Formula & Symmetry & Case & Method & Remark & Result \\
\hline
Bi2MnNiO6 & P21/c & - & GGA-PBEsol & - & calculated widest gap near the Fermi level 0.415 eV; calculated gap between filled and empty levels 0.415 eV \\
Ta$_{5}$Nb$_{6}$Pd & Immm, No. 71 & neutral Ta vacancy defect (Vac$_{Ta}$) (site 2 of 3), 24-atom cell & vdW-DF-cx & - & density of states within about 0.4 eV of the Fermi level 1.071 states/eV per atom \\
(110)-oriented BaCd surface & Pm$\bar{3}$m, No. 221 & 5.9 Å film & HSE & - & work function 2.43 eV \\
(100)-oriented CuIn$_{2}$AsSe$_{2}$ surface & I$\bar{4}$m2, No. 119 & 6.3 Å film & GGA-PBEsol & doubtful & work function 4.51 eV \\
CsRbLi$_{2}$Cd$_{2}$Te$_{4}$ & C222, No. 21 & - & GGA-PBEsol & - & longitudinal speed of sound in a polycrystal 2.674 km/s; transverse speed of sound in a polycrystal 1.522 km/s; elastic Debye temperature 158.8 K \\
Cu$_{4}$Ag$_{4}$Al & Cm, No. 8 & - & HSE & - & energy of formation 0.01 eV/atom \\
ordered Zr$_{0.75}$Ti$_{0.25}$O$_{2}$ & Cm, No. 8 & - & SevenNet-l3i5 (machine-learned potential) & - & volume 14.6 Å³/atom \\
ScNiC$_{2}$ & - & film with its surfaces parallel to the (100) planes, about 8 Å thick, with Fe for the outermost Ni & HISS & - & net moment 0.25 μB/atom \\
NbPd$_{2}$ & Immm, No. 71 & - & r²SCAN & - & density of states within about 0.4 eV of the Fermi level 0.609 states/eV per atom \\
CaTlI3 & P21/m & sheet, 3 layers & HISS+SOC & - & calculated band gap 3.81 eV \\
(100)-oriented YbNi$_{2}$P$_{2}$ surface & I4/mmm, No. 139 & 11.5 Å film & MS-PBEl & doubtful: it includes the strain energy of another functional's geometry & surface energy 1.33 J/m2 \\
(110)-oriented La$_{4}$PdAg$_{3}$ surface & P4/mmm, No. 123 & 10.6 Å film & r²SCAN & - & surface energy 0.78 J/m2 \\